Calculated properties

## Ta3W (space group R-3m), neutral W-on-Ta antisite, 32-atom cell
r²SCAN results
mean outward relaxation of the nearest neighbours around the defect: -0.033 Å
largest displacement magnitude among host-lattice atoms: 0.038 Å

## barium tantalum oxide Ba2TaO4 (space group No. 139), (0 0 1) slab, thickness t = 6.6 Å
SevenNet-0 (machine-learned potential) results
specific surface energy: 0.1 J/m2

## potassium sodium gold phosphide KNa2Au3P2 (space group No. 166), germanium on the phosphorus site, 1 of 16 replaced
r²SCAN results
ΔE_sub: 1.4 eV

## nickel silicide Ni5Si, (010)-cut slab, approximately 11 Å thick, with Cu on the outermost Ni sites
HSE results
density of states N(E) averaged over approximately EF ± 0.2 eV: 0.453 states/eV per atom

## intermetallic Zr6Ga2Al, (10-10)-cut slab, approximately 13 Å thick, indexed in the unit cell of the ordered structure
r²SCAN results
density of states N(E) averaged over approximately EF ± 0.2 eV: 1.333 states/eV per atom

## A-type Gd2O3, sodium on the gadolinium site, x_Na = 8.33%
r²SCAN results
net magnetic moment of the simulation cell (spin only): 75 Bohr magnetons
maximum site-projected spin moment: 6.901 Bohr magnetons

## manganese cobalt silicide MnCo2Si (space group No. 123)
r²SCAN+rVV10 results
density of states N(E) averaged over approximately EF ± 0.4 eV: 0.310 states/eV per atom
maximum site-projected spin moment: 3.148 Bohr magnetons
experiment: MnCo2Si (L21, Fm-3m): ordered moment 3.6 μB (for Mn)

## (1 1 0)-oriented intermetallic ScAuAg surface (space group No. 107), thickness t = 12.4 Å
HSE results
density of states N(E) averaged over approximately EF ± 0.2 eV: 0.404 states/eV per atom

## yttrium indium sulfide Y4InS2 (space group No. 11), tin on the indium site, 1 of 4 replaced
r²SCAN-L results
remark: doubtful: it includes the strain energy of another functional's geometry
ΔE_sub: -0.5 eV

## Ca3InN3 (space group Cmcm), neutral Ca vacancy (site 2 of 2), 28-atom cell
r²SCAN results
mean outward relaxation of the nearest neighbours around the defect: 0.169 Å
largest displacement magnitude among host-lattice atoms: 0.217 Å

## scandium nickel germanide Sc3Ni4Ge4 (space group No. 71)
r²SCAN+rVV10 results
density of states N(E) averaged over approximately EF ± 0.4 eV: 0.503 states/eV per atom

## (1 0 1)-oriented intermetallic AgCu5Zn4 surface (space group No. 123), thickness t = 11.4 Å
HSE results
remark: doubtful: it includes the strain energy of another functional's geometry
specific surface energy: 1.3 J/m2

## lanthanum indium nitride La6In2N, (111)-cut slab, approximately 12 Å thick, indexed in the unit cell of the ordered structure
GGA-PBEsol results
a: 7.137 Å
mean NN distance: 2.694 Å
vertical distance between the top and bottom atoms: 8.729 Å

## ordered HfS0.75Se1.25 (space group No. 6), phosphorus on the selenium site (site 2 of 5), 1 of 10 replaced
r²SCAN+D3(BJ) results
a: 6.392 Å
b: 3.691 Å
c-axis lattice parameter: 11.99 Å
average of the 3 shortest interatomic distances from the doping site: 2.536 Å
ΔV_atom/V_atom: -2.024 %

## (1 1 0)-oriented intermetallic NbMo3 surface (space group No. 225), thickness t = 4.5 Å
GGA-PBEsol results
specific surface energy: 2.9 J/m2

## lanthanum iron silicide LaFe2Si (space group No. 160), (11-20) slab, thickness t = 3.9 Å
r²SCAN results
remark: doubtful
workfunction: 3.9 eV